First-principles data

* cyclo[CH2CH2CH2CH2CH2] adsorbed on Al-terminated γ-TiAl(110): rev-vdW-DF2 (remark: this method missed its lab check) adsorption energy (negative if bound) -0.37 eV, formation energy (against CH4(g) and H2(g)) 3.09 eV
* CoCp2 adsorbed on a free monolayer of h-BN, coverage 0.74 per nm², intact: RPBE-D3//r2SCAN+rVV10 (remark: not checked against measurements) adsorption energy (negative if bound) -0.36 eV
* aniline adsorbed on Si(100)-(2×1), with one Cl on each dimer atom, coverage 0.85 per nm², intact: RPBE-D3//r2SCAN+rVV10 (remark: not checked against measurements) adsorption energy (negative if bound) -0.36 eV
* H₂ adsorbed on CoAl(110) exposing both Al and Co atoms: optB88-vdW//rev-vdW-DF2 (remark: the same calculation in rev-vdW-DF2 missed its lab check; some starts fell apart, so it may be short-lived) adsorption energy (negative if bound) -0.05 eV